When an isolated 0.66 nm thick (100) slab of TaP in I4₁md (4 atomic layers, 300 K, current along [001]) is calculated with RPBE on rescaled r²SCAN geometries (remark: not checked against measurements), the ballistic conductance per unit width G/W is 1.94 G₀/nm, the ballistic electrical conductance divided by cross-section area is 0.224 ×10¹⁵ S/m², the area-normalized ballistic conductance relative to bulk is 9.38 and the σ/σ_bulk (same constant τ) is 6.75.
When an isolated 0.47 nm thick (110) slab of Ta in Im3̄m (2 atomic layers, 300 K, current along [1-1-1]) is calculated with PBEsol on rescaled r²SCAN geometries (remark: not checked against measurements), the ballistic conductance per unit width G/W is 10.5 G₀/nm, the ballistic electrical conductance divided by cross-section area is 1.76 ×10¹⁵ S/m², the area-normalized ballistic conductance relative to bulk is 0.977 and the σ/σ_bulk (same constant τ) is 0.853.
When an isolated 0.7 nm thick (101̄0) slab of Ru in P6₃/mmc (6 atomic layers, both faces Ru-terminated and cut 0.78 Å above the next layer, with 8.7 O atoms/nm² adsorbed in an ordered layer on the top face, 300 K, current along [1-210]) is calculated with PBEsol on rescaled r²SCAN geometries (remark: not checked against measurements; functionals differ widely on its moments), the ballistic conductance per unit width for a Fermi level shift of -0.2 eV is 11.1 G₀/nm, the ballistic conductance per unit width for a Fermi level shift of -0.1 eV is 12.1 G₀/nm, the ballistic conductance per unit width for a Fermi level shift of +0.1 eV is 13.2 G₀/nm and the ballistic conductance per unit width for a Fermi level shift of +0.2 eV is 12.2 G₀/nm.
We ran RPBE on rescaled r²SCAN geometries on an isolated 1.17 nm thick (010) slab of NiSi in Pnma (7 atomic layers, with 3.5 H atoms/nm² adsorbed in an ordered layer on the top face, 300 K, current along [001]) (remark: not checked against measurements) and found that its ballistic conductance per unit width for a Fermi level shift of -0.2 eV is 5.47 G₀/nm, its ballistic conductance per unit width for a Fermi level shift of -0.1 eV is 5.43 G₀/nm, its ballistic conductance per unit width for a Fermi level shift of +0.1 eV is 5.53 G₀/nm and its ballistic conductance per unit width for a Fermi level shift of +0.2 eV is 4.91 G₀/nm.
We ran RPBE on rescaled r²SCAN geometries on an isolated 1.75 nm thick (0001) slab of MoP in P6̄m2 (11 atomic layers, both faces Mo-terminated, with 5.5 F atoms/nm² adsorbed in an ordered layer on the top face, 300 K, current along [11-20]) (remark: not checked against measurements) and found that its ballistic conductance per unit width for a Fermi level shift of -0.2 eV is 13.5 G₀/nm, its ballistic conductance per unit width for a Fermi level shift of -0.1 eV is 11.8 G₀/nm, its ballistic conductance per unit width for a Fermi level shift of +0.1 eV is 12.6 G₀/nm and its ballistic conductance per unit width for a Fermi level shift of +0.2 eV is 12.6 G₀/nm.
When an isolated 3.06 nm thick (110) slab of Au in Fm3̄m (21 atomic layers, 300 K, current along [001]) is calculated with PBEsol + non-self-consistent spin-orbit coupling on rescaled r²SCAN geometries (remark: not checked against measurements), the ballistic conductance per unit width G/W is 27.5 G₀/nm, the ballistic electrical conductance divided by cross-section area is 0.704 ×10¹⁵ S/m², the area-normalized ballistic conductance relative to bulk is 0.797 and the σ/σ_bulk (same constant τ) is 0.670.
We ran RPBE on rescaled r²SCAN geometries on a free-standing 1.05 nm thick (110) film of RuAl in Pm-3m (5 atomic layers, with 7.9 N atoms/nm² adsorbed in an ordered layer on the top face, 300 K, current along [001]) (remark: not checked against measurements; functionals differ widely on its moments) and found that its ballistic conductance per unit width for a Fermi level shift of -0.2 eV is 13.9 G₀/nm, its ballistic conductance per unit width for a Fermi level shift of -0.1 eV is 12.1 G₀/nm, its ballistic conductance per unit width for a Fermi level shift of +0.1 eV is 11.1 G₀/nm and its ballistic conductance per unit width for a Fermi level shift of +0.2 eV is 9.78 G₀/nm.
When an isolated 0.63 nm thick (100) slab of Mo in Im3̄m (4 atomic layers, with 10.1 N atoms/nm² adsorbed in an ordered layer on the top face, 300 K, current along [011]) is calculated with r²SCAN (remark: not checked against measurements; magnetic here, unlike the bulk, perhaps spuriously; functionals differ widely on its moments), the ballistic conductance per unit width G/W is 7.97 G₀/nm, the ballistic electrical conductance divided by cross-section area is 0.979 ×10¹⁵ S/m², the area-normalized ballistic conductance relative to bulk is 0.851, the σ/σ_bulk (same constant τ) is 0.468, the majority-spin fraction of the ballistic conductance is 53 % and the ballistic conductance normalised by that of the bare film for the same transport direction is 0.883.
When an isolated 0.43 nm thick (100) slab of Mo₂N in I4₁/amd (2 atomic layers, 300 K, current along [010]) is calculated with PBEsol on rescaled r²SCAN geometries (remark: not checked against measurements), the ballistic conductance per unit width G/W is 6.98 G₀/nm, the ballistic electrical conductance divided by cross-section area is 1.28 ×10¹⁵ S/m², the area-normalized ballistic conductance relative to bulk is 1.34 and the σ/σ_bulk (same constant τ) is 1.23.
When an isolated 0.9 nm thick (111) slab of Pt in Fm3̄m (4 atomic layers, 300 K, current along [10-1]) is calculated with GGA-PBEsol (remark: not checked against measurements), the ballistic conductance per unit width for a Fermi level shift of -0.2 eV is 21.8 G₀/nm, the ballistic conductance per unit width for a Fermi level shift of -0.1 eV is 21.5 G₀/nm, the ballistic conductance per unit width for a Fermi level shift of +0.1 eV is 18.6 G₀/nm and the ballistic conductance per unit width for a Fermi level shift of +0.2 eV is 17.2 G₀/nm.
When an isolated 1.17 nm thick (001) slab of MoSi₂ in I4/mmm (9 atomic layers, both faces Si-terminated and cut 1.29 Å above the next Mo layer, with 9.7 F atoms/nm² adsorbed in an ordered layer on the top face, 300 K, current along [110]) is calculated with r²SCAN (remark: not checked against measurements), the ballistic conductance per unit width G/W is 5.18 G₀/nm, the ballistic electrical conductance divided by cross-section area is 0.342 ×10¹⁵ S/m², the area-normalized ballistic conductance relative to bulk is 3.04, the σ/σ_bulk (same constant τ) is 2.45 and the ballistic conductance normalised by that of the bare film for the same transport direction is 1.50.
When a free-standing 0.82 nm thick (111) film of CoSi2 in Fm-3m (8 atomic layers, both faces Si-terminated and cut 1.53 Å above the next Si layer, 300 K, current along [10-1]) is calculated with r²SCAN (remark: not checked against measurements), the ballistic conductance per unit width G/W is 6.22 G₀/nm, the ballistic electrical conductance divided by cross-section area is 0.589 ×10¹⁵ S/m², the area-normalized ballistic conductance relative to bulk is 0.738 and the σ/σ_bulk (same constant τ) is 0.694.
When an isolated 1.16 nm thick (100) slab of Ir in Fm3̄m (6 atomic layers, with 6.7 N atoms/nm² adsorbed in an ordered layer on the top face, 300 K, current along [011]) is calculated with PBEsol + non-self-consistent spin-orbit coupling on rescaled r²SCAN geometries (remark: not checked against measurements), the ballistic conductance per unit width G/W is 16.8 G₀/nm, the ballistic electrical conductance divided by cross-section area is 1.13 ×10¹⁵ S/m², the area-normalized ballistic conductance relative to bulk is 0.581, the σ/σ_bulk (same constant τ) is 0.349 and the ballistic conductance normalised by that of the bare film for the same transport direction is 0.773.
When an isolated 2.28 nm thick (110) slab of Cu in Fm3̄m (18 atomic layers, 300 K, current along [001]) is calculated with r²SCAN (remark: not checked against measurements), the ballistic conductance per unit width G/W is 28.5 G₀/nm, the ballistic electrical conductance divided by cross-section area is 0.969 ×10¹⁵ S/m², the area-normalized ballistic conductance relative to bulk is 0.875 and the σ/σ_bulk (same constant τ) is 0.797.
We ran RPBE on rescaled r²SCAN geometries on an isolated 1.51 nm thick (0001) slab of Os in P6₃/mmc (7 atomic layers, 300 K, current along [11-20]) (remark: not checked against measurements) and found that its ballistic conductance per unit width G/W is 26.6 G₀/nm, its ballistic electrical conductance divided by cross-section area is 1.35 ×10¹⁵ S/m², its area-normalized ballistic conductance relative to bulk is 1.16 and its σ/σ_bulk (same constant τ) is 1.01.
When an isolated 0.72 nm thick (110) slab of Al₃Sc in Pm3̄m (5 atomic layers, both faces Al-terminated, with 4.2 Cl atoms/nm² adsorbed in an ordered layer on the top face, 300 K, current along [001]) is calculated with RPBE on rescaled r²SCAN geometries (remark: not checked against measurements), the ballistic conductance per unit width for a Fermi level shift of -0.2 eV is 5.70 G₀/nm, the ballistic conductance per unit width for a Fermi level shift of -0.1 eV is 6.26 G₀/nm, the ballistic conductance per unit width for a Fermi level shift of +0.1 eV is 5.86 G₀/nm and the ballistic conductance per unit width for a Fermi level shift of +0.2 eV is 5.86 G₀/nm.
We ran r²SCAN on an isolated 1.26 nm thick (101̄0) slab of WC in P6̄m2 (10 atomic layers, unlike faces with the top one C-terminated, 300 K, current along [0001]) (remark: not checked against measurements; magnetic here, unlike the bulk, perhaps spuriously; functionals differ widely on its moments; another spin state competes) and found that its ballistic conductance per unit width for a Fermi level shift of -0.2 eV is 9.35 G₀/nm, its ballistic conductance per unit width for a Fermi level shift of -0.1 eV is 9.33 G₀/nm, its ballistic conductance per unit width for a Fermi level shift of +0.1 eV is 9.52 G₀/nm and its ballistic conductance per unit width for a Fermi level shift of +0.2 eV is 9.29 G₀/nm.
When an isolated 0.63 nm thick (110) slab of RhAl in Pm3̄m (3 atomic layers, with 8 H atoms/nm² adsorbed in an ordered layer on the top face, 300 K, current along [001]) is calculated with r²SCAN (remark: not checked against measurements), the ballistic conductance per unit width G/W is 6.16 G₀/nm, the ballistic electrical conductance divided by cross-section area is 0.755 ×10¹⁵ S/m², the area-normalized ballistic conductance relative to bulk is 1.61, the σ/σ_bulk (same constant τ) is 1.30 and the ballistic conductance normalised by that of the bare film for the same transport direction is 0.910.
When an isolated 0.45 nm thick (112) slab of NbAs in I4₁md (4 atomic layers, unlike faces with the top one Nb-terminated, 300 K, current along [1-10]) is calculated with PBEsol on rescaled r²SCAN geometries (remark: not checked against measurements), the ballistic conductance per unit width for a Fermi level shift of -0.2 eV is 2.79 G₀/nm, the ballistic conductance per unit width for a Fermi level shift of -0.1 eV is 1.40 G₀/nm, the ballistic conductance per unit width for a Fermi level shift of +0.1 eV is 0.878 G₀/nm and the ballistic conductance per unit width for a Fermi level shift of +0.2 eV is 1.73 G₀/nm.
We ran PBEsol + non-self-consistent spin-orbit coupling on rescaled r²SCAN geometries on an isolated 0.75 nm thick (100) slab of IrAl in Pm3̄m (5 atomic layers, both faces Al-terminated, 300 K, current along [010]) (remark: not checked against measurements; run without spin, though it may be magnetic) and found that its ballistic conductance per unit width G/W is 6.75 G₀/nm, its ballistic electrical conductance divided by cross-section area is 0.700 ×10¹⁵ S/m², its area-normalized ballistic conductance relative to bulk is 2.15 and its σ/σ_bulk (same constant τ) is 1.11.
We ran PBEsol on rescaled r²SCAN geometries on an isolated 0.67 nm thick (110) slab of W in Im3̄m (3 atomic layers, with 7 N atoms/nm² adsorbed in an ordered layer on the top face, 300 K, current along [001]) (remark: not checked against measurements) and found that its ballistic conductance per unit width G/W is 8.41 G₀/nm, its ballistic electrical conductance divided by cross-section area is 0.973 ×10¹⁵ S/m², its area-normalized ballistic conductance relative to bulk is 0.984, its σ/σ_bulk (same constant τ) is 0.665 and its ballistic conductance normalised by that of the bare film for the same transport direction is 0.677.
When a free-standing 0.69 nm thick (100) film of ZrN in Fm-3m (3 atomic layers, 300 K, current along [001]) is calculated with r²SCAN (remark: not checked against measurements), the ballistic conductance per unit width G/W is 8.12 G₀/nm, the ballistic electrical conductance divided by cross-section area is 0.916 ×10¹⁵ S/m², the area-normalized ballistic conductance relative to bulk is 0.872 and the σ/σ_bulk (same constant τ) is 0.770.
When an isolated 0.67 nm thick (111) slab of Nb in Im3̄m (7 atomic layers, 300 K, current along [1-21]) is calculated with RPBE on rescaled r²SCAN geometries (remark: not checked against measurements; functionals differ widely on its moments), the ballistic conductance per unit width for a Fermi level shift of -0.2 eV is 6.74 G₀/nm, the ballistic conductance per unit width for a Fermi level shift of -0.1 eV is 5.46 G₀/nm, the ballistic conductance per unit width for a Fermi level shift of +0.1 eV is 6.07 G₀/nm and the ballistic conductance per unit width for a Fermi level shift of +0.2 eV is 6.38 G₀/nm.
We ran r²SCAN on an isolated 1.07 nm thick (111) slab of NiAl in Pm3̄m (13 atomic layers, both faces Al-terminated, with 7.1 H atoms/nm² adsorbed in an ordered layer on the top face, 300 K, current along [10-1]) (remark: not checked against measurements) and found that its ballistic conductance per unit width for a Fermi level shift of -0.2 eV is 8.79 G₀/nm, its ballistic conductance per unit width for a Fermi level shift of -0.1 eV is 9.52 G₀/nm, its ballistic conductance per unit width for a Fermi level shift of +0.1 eV is 10.0 G₀/nm and its ballistic conductance per unit width for a Fermi level shift of +0.2 eV is 9.53 G₀/nm.
When an isolated 0.79 nm thick (101) slab of Al₃Ti in I4/mmm (D022 structure, 9 atomic layers, both faces Al-terminated and cut 0.87 Å above the next Al layer, 300 K, current along [1-1-1]) is calculated with PBEsol on rescaled r²SCAN geometries (remark: not checked against measurements), the ballistic conductance per unit width for a Fermi level shift of -0.2 eV is 5.09 G₀/nm, the ballistic conductance per unit width for a Fermi level shift of -0.1 eV is 4.48 G₀/nm, the ballistic conductance per unit width for a Fermi level shift of +0.1 eV is 3.78 G₀/nm and the ballistic conductance per unit width for a Fermi level shift of +0.2 eV is 3.01 G₀/nm.
We ran RPBE on rescaled PBEsol geometries on an isolated 0.49 nm thick (110) slab of Co in Fm3̄m (4 atomic layers, 300 K, current along [001]) (remark: not checked against measurements) and found that its ballistic conductance per unit width G/W is 8.36 G₀/nm, its ballistic electrical conductance divided by cross-section area is 1.29 ×10¹⁵ S/m², its area-normalized ballistic conductance relative to bulk is 0.785, its σ/σ_bulk (same constant τ) is 0.808 and its majority-spin fraction of the ballistic conductance is 38 %.
When an isolated 0.44 nm thick (0001) slab of TaSi₂ in P6₂22 (2 atomic layers, 300 K, current along [11-20]) is calculated with PBEsol + non-self-consistent spin-orbit coupling on rescaled r²SCAN geometries (remark: not checked against measurements), the ballistic conductance per unit width G/W is 3.64 G₀/nm, the ballistic electrical conductance divided by cross-section area is 0.647 ×10¹⁵ S/m², the area-normalized ballistic conductance relative to bulk is 1.74 and the σ/σ_bulk (same constant τ) is 2.04.
When an isolated 2.98 nm thick (001) slab of TiSi₂ in Fddd (with a the shortest axis and c the longest, 14 atomic layers, 300 K, current along [100]) is calculated with r²SCAN (remark: not checked against measurements), the ballistic conductance per unit width for a Fermi level shift of -0.2 eV is 24.5 G₀/nm, the ballistic conductance per unit width for a Fermi level shift of -0.1 eV is 23.0 G₀/nm, the ballistic conductance per unit width for a Fermi level shift of +0.1 eV is 20.9 G₀/nm and the ballistic conductance per unit width for a Fermi level shift of +0.2 eV is 21.9 G₀/nm.
We ran r²SCAN on a free-standing 1.14 nm thick (100) film of Rh in Fm-3m (6 atomic layers, with 6.9 F atoms/nm² adsorbed in an ordered layer on the top face, 300 K, current along [011]) (remark: not checked against measurements) and found that its ballistic conductance per unit width for a Fermi level shift of -0.2 eV is 20.4 G₀/nm, its ballistic conductance per unit width for a Fermi level shift of -0.1 eV is 19.4 G₀/nm, its ballistic conductance per unit width for a Fermi level shift of +0.1 eV is 17.6 G₀/nm and its ballistic conductance per unit width for a Fermi level shift of +0.2 eV is 17.8 G₀/nm.
When an isolated 0.63 nm thick (001) slab of IrSi in Pnma (8 atomic layers, both faces Si-terminated and cut 0.89 Å above the next Ir layer, 300 K, current along [100]) is calculated with r²SCAN (remark: not checked against measurements), the ballistic conductance per unit width for a Fermi level shift of -0.2 eV is 3.42 G₀/nm, the ballistic conductance per unit width for a Fermi level shift of -0.1 eV is 2.19 G₀/nm, the ballistic conductance per unit width for a Fermi level shift of +0.1 eV is 1.81 G₀/nm and the ballistic conductance per unit width for a Fermi level shift of +0.2 eV is 1.71 G₀/nm.
When an isolated 1.1 nm thick (100) slab of CoSi in P2₁3 (20 atomic layers, both faces Co/Si-terminated and cut 0.87 Å above the next Co/Si layer, with 5.2 F atoms/nm² adsorbed in an ordered layer on the top face, 300 K, current along the less conductive in-plane <100> axis) is calculated with PBEsol + non-self-consistent spin-orbit coupling on rescaled r²SCAN geometries (remark: not checked against measurements; functionals differ widely on its moments), the ballistic conductance per unit width G/W is 3.07 G₀/nm, the ballistic electrical conductance divided by cross-section area is 0.217 ×10¹⁵ S/m², the area-normalized ballistic conductance relative to bulk is 2.92, the σ/σ_bulk (same constant τ) is 2.08 and the ballistic conductance normalised by that of the bare film for the same transport direction is 0.654.
When an isolated 0.76 nm thick (101̄0) slab of TaN in P6̄m2 (6 atomic layers, unlike faces with the top one Ta-terminated, 300 K, current along [1-210]) is calculated with RPBE on rescaled r²SCAN geometries (remark: not checked against measurements), the ballistic conductance per unit width G/W is 6.19 G₀/nm, the ballistic electrical conductance divided by cross-section area is 0.623 ×10¹⁵ S/m², the area-normalized ballistic conductance relative to bulk is 15.1 and the σ/σ_bulk (same constant τ) is 16.7.